When Ru_Ga in gallium(III) phosphide (q = +1) is calculated with HSE (remark: from a small supercell, whose images affect the defect strongly), the Ru–P interatomic distance (4 closest P neighbours) is 2.27 Å and the Ru–P bond-stretching force constant (4 nearest P neighbours) is 10.0 eV/Å².